First-principles data

crystal & case & theory & remark & result \\
\hline
gas-phase ligand-exchange reaction Zn(CH$_3$)$_2$ + SiH$_2$Cl$_2$ → Zn(CH$_3$)Cl + SiH$_2$ClCH$_3$ & - & r²SCAN-D4//ωB97X-D3(BJ) & not checked against measurements & enthalpy change of the reaction at 298 K -70.1 kJ/mol \\
gas-phase reaction Si(CH3)3(N(CH3)2) + Si(NH2)4 → Si(CH3)3(NHSi(NH2)3) + HN(CH3)2 & second reactant: a molecular model of an amino group; surface modeled: silicon nitride & ωB97M-V//ωB97X-D3(BJ) & not checked against measurements & enthalpy change of the reaction at 298 K -13.8 kJ/mol; ΔG$_r$ at 1 bar and 100 °C -15.1 kJ/mol; ΔG$_r$ at 1 bar and 200 °C -15.0 kJ/mol; ΔG$_r$ at 1 bar and 300 °C -14.7 kJ/mol; ΔG$_r$ at 1 bar and 400 °C -14.4 kJ/mol \\
formation of SiCl(CH$_2$)(CH$_3$)$_2$ and H$_2$ from SiCl(CH$_3$)$_3$ and a free H atom via gas-phase abstraction & - & CCSD(T)//ωB97X-D3(BJ) & - & enthalpy change of the reaction at 298 K -10.3 kJ/mol \\
gas-phase protolysis TiCpCl3 + HCOOH → Ti(HCOO)CpCl2 + HCl & - & r²SCAN-D4//ωB97X-D3(BJ) & the same calculation in ωB97M-V missed its lab check on transition metals' reaction enthalpies & enthalpy change of the reaction at 298 K 18.8 kJ/mol \\
the gas-phase reaction Rh(EtCp)(cod) → Rh(cyclo[C(CH2)CHCHCHCH])(cod) + CH3 & cod: 1,5-cyclooctadiene & r²SCAN+rVV10//PBE0-D3(BJ) & not checked against measurements & reaction enthalpy Δ$_r$H at T = 298 K 292.5 kJ/mol \\
the gas-phase reaction Se(NEt2)2 + NH3 → Se(NH2)(NEt2) + HNEt2 & - & ωB97M(2)//PBE0-D3(BJ) & not checked against measurements & reaction enthalpy ΔH$_r$ at T = 298 K 13.8 kJ/mol \\
gas-phase reaction BaCp2 + H2O → BaCp(OH) + CpH & - & PBE0-D3(BJ) & not checked against measurements & reaction enthalpy ΔH$_r$ at T = 298 K 68.7 kJ/mol; reaction entropy ΔS$_r$ (298 K, 1 bar) 33 J/(mol K) \\
gas-phase reaction SiH2Cl2 → SiHCl2 + H & - & ωB97M-V//PBE0-D3(BJ) & not checked against measurements & reaction enthalpy Δ$_r$H at T = 298 K 385.5 kJ/mol \\